compound	theory	formation energy [eV/atom]	lab value
chalcopyrite CuGaSe₂	HSE06	-0.64	formation enthalpy -316.6 kJ/mol